## AgCuTl<sub>2</sub>Cl<sub>6</sub> (I4/mmm, no. 139), neutral antisite Tl on the Cl sublattice (site 1 of 2), 30-atom host supercell
r2SCAN results
mean outward shift of the defect site's first shell of neighbours: 0.288 Å
largest shift of a host atom: 0.387 Å

## Ga<sub>2</sub>NP (R3m, no. 160), substitutional Si impurity at the Ga site (next to 4 N), 1-in-16 replacement
r2SCAN results
lattice constant a: 3.545 Å
lattice constant c: 34.52 Å
mean distance from the doped site to its 4 nearest neighbours: 1.845 Å
change in volume per atom: 0.280 %